At the r²SCAN+rVV10 level, the reaction [C4H9O3P]H* + HfCp(NMe2)3 → [C4H9O3P]Hf(C5H5)(NMe2)2* + HNMe2 (HfCp(NMe2)3 = (cyclopentadienyl)tris(dimethylamido)hafnium) at a full inhibitor layer of butylphosphonic acid (bound by BuPO3H2 → PC4H10O3* + ½ H2; 5.7 per nm²), less one molecule per cell, on clean ruthenium (0001) surface (1.57 nm² cell) (remark: not checked against measurements; a spectator ligand has slipped on or left its metal; the reference layer relaxed to a lower form; the separated products may be too high) shows a reaction energy (from the separated reactants to the separated products) of 1.53 eV.

At the r²SCAN+rVV10//rev-vdW-DF2 level, the surface reaction CH3C(CH2)OH_ads → CH3C(CH)OH_ads + H_ads on single-crystal Mo(110) (remark: not checked against measurements) shows a reaction energy (each species adsorbed separately) of -0.62 eV.